formula & case & theory & remark & shortest bond from adsorbate F to surface Ti [Å] \\
\hline
F$_2$ adsorption on the pristine TiN(111) slab with Ti termination & coverage 1.08 per nm², reacted: split into 2 × F (on Ti), 1 F-F bond opened & vdW-DF2 & the program warned about an electronic state & 2.16 \\